First-principles data

At the rev-vdW-DF2 level, Ca2HgBr6 in #148 shows a formation energy of -1.53 eV atom⁻¹. According to r2SCAN+rVV10, GdZnPO in #166 has a formation energy of -2.07 eV atom⁻¹. At the r2SCAN+rVV10 level, Bi2CdS4 in C2/m shows a formation energy of -0.50 eV atom⁻¹. According to r2SCAN+rVV10, Be2PoTe in Pmc21 has a formation energy of -0.28 eV atom⁻¹. At the r2SCAN+D4 level, γ-CuBr shows a formation energy of -0.30 eV atom⁻¹. Measurements on it find a formation enthalpy of -104.6 kJ/mol, or -0.5421 eV/atom (298 K). According to GGA-PBE, MgPt8Ag in #6 has a formation energy of -0.22 eV atom⁻¹. At the r2SCAN+rVV10 level, spinel CdIn2Se4 in #227 shows a formation energy of -0.71 eV atom⁻¹. At the GGA-PBE level, Ni2ZnGe in #4 shows a formation energy of -0.27 eV atom⁻¹. At the r²SCAN level, YWO4Cl in #12 shows a formation energy of -2.84 eV atom⁻¹. According to r²SCAN, Sr2Pt2Cd in #71 has a formation energy of -0.82 eV atom⁻¹. According to r²SCAN, ScNiGa4H in Cmcm (no spin) has a formation energy of -0.32 eV atom⁻¹. At the GGA-PBE level, NiB in #63 shows a formation energy of -0.24 eV atom⁻¹. When it is measured, the formation enthalpy is -46.4 kJ/mol (orthorhombic, 298 K).